DFT results

(3-aminopropyl)triethoxysilane adsorbed on Ru(0001), with a full layer of H in fcc hollows, intact molecule, surface coverage 0.63 nm^-2; r²SCAN+rVV10 (remark: at best metastable, as a reacted form is lower in r2SCAN+rVV10); net Bader charge on the adsorbate 0.16 e; work function change on adsorption -0.92 eV